First-principles data

At the hybrid DFT (HSE06) level, a ScHfN(11-20) slab (No. 156) (8.0 Å thin film) shows a work function of 3.26 eV.
At the DFT (PBEsol) level, a Mg4Pt2Ga3(110) slab (No. 12) (8.1 Å thin film) shows a work function of 3.78 eV.
At the DFT (PBEsol) level, a (010) surface slab of GdSi (thickness: approx. 8 Å) shows a work function of 3.26 eV.
According to DFT (r2SCAN), a MnAu2Ag6(001) slab (No. 12) (12.1 Å thin film) has a work function of 4.25 eV.
According to DFT (PBEsol), the (100) surface of Sc3Mo4 (I4/mmm) (4.8 Å film) has a work function of 3.45 eV.
At the HISS level, a Pd4Sn(100) slab (No. 43) (4.8 Å thin film) (remark: doubtful: the cells may differ in a second way, such as a distortion that only some of them made, so their differences needn't come from the stated change) shows a work function of 5.16 eV.
According to HSEsol, a Hf2CrN3(001) slab (No. 71) (13.8 Å thin film) has a work function of 3.81 eV.
According to hybrid DFT (HSE06), a MnAl(100) slab (No. 51) (8.5 Å thin film) (remark: doubtful) has a work function of 4.70 eV.
At the DFT (r2SCAN) level, the (10-10) surface of Sc2Zn3Al (P63/mmc) (13.6 Å film) shows a work function of 3.54 eV.
At the DFT (r2SCAN) level, a Sc3Pt2Al(100) slab (No. 71) (7.1 Å thin film) shows a work function of 3.47 eV.
According to BEEF-vdW, a (100) surface slab of SrCo2Ga2 (t ≈ 10 Å, outermost Ga atoms replaced with Sn) has a work function of 3.73 eV.
At the hybrid DFT (HSE06) level, a WRh3(100) slab (No. 59) (8.6 Å thin film) shows a work function of 5.14 eV.
At the TM level, an YCuSi(11-20) slab (No. 187) (12.2 Å thin film) shows a work function of 3.96 eV.
At the optPBE-vdW level, the (101) surface of Ba2Zn (I4/mcm) (8.2 Å film) shows a work function of 2.71 eV.
At the hybrid DFT (HSE06) level, an AuCu2Sn3(10-10) slab (No. 164) (10.9 Å thin film) shows a work function of 4.41 eV.
According to r²SCAN+D3(BJ), the (010) surface of CuSbSe (Pnma) (10.2 Å film) has a work function of 4.96 eV.
According to DFT (PBEsol), a Ti3Ir2NiIn2Al(010) slab (No. 38) (19.0 Å thin film) has a work function of 4.45 eV.
At the r²SCAN+SOC level, an Au4Cu4Ge(001) slab (No. 139) (7.5 Å thin film) shows a work function of 4.87 eV.
According to DFT (PBEsol), a CePdSb(11-20) slab (No. 194) (9.1 Å thin film) has a work function of 3.75 eV.
At the DFT (PBEsol) level, the (100) surface of LaMn2GeSi (I4mm) (6.0 Å film) shows a work function of 3.72 eV.
According to HSE12s, the (001) surface of TaIrSi (Pnma) (10.9 Å film) has a work function of 4.57 eV.
At the DFT (LDA) level, a (100) surface slab of PtSi (t ≈ 8 Å, outermost Si atoms replaced with Ge) shows a work function of 5.06 eV.
At the OFR2 level, a RhCu2(0001) slab (No. 164) (6.3 Å thin film) shows a work function of 5.00 eV.
At the DFT (r2SCAN) level, the (11-20) surface of Ti4AuC2Sb (P-6m2) (7.8 Å film) shows a work function of 3.94 eV.
According to hybrid DFT (HSE06), an Ir4Cu(101) slab (No. 87) (9.6 Å thin film) has a work function of 4.81 eV.
At the mBEEF level, an Ir2Ni(001) slab (No. 139) (10.8 Å thin film) shows a work function of 5.85 eV.
At the DFT (PBEsol) level, the (100) surface of Ni2AuZn (Pmmn) (10.6 Å film) shows a work function of 5.11 eV.
At the DFT (PBEsol) level, a Sc3RhGa3Si2(10-10) slab (No. 189) (5.7 Å thin film) shows a work function of 3.66 eV.
According to WC, an Y3Pd2Al(110) slab (No. 123) (9.8 Å thin film) has a work function of 2.83 eV.
At the r²SCAN+SOC level, a La5PtZn4(110) slab (No. 123) (5.2 Å thin film) shows a work function of 2.72 eV.
At the OFR2 level, a (110) film of W2PtPd3 (about 9 Å thick (on the ordered crystal's own axes), with Ag for the outermost Pd) shows a work function of 4.89 eV.
At the DFT (r2SCAN) level, a (001) film of NiCu3 (about 13 Å thick ({10-10} on the underlying hexagonal axes), with In for the outermost Cu) shows a work function of 4.21 eV.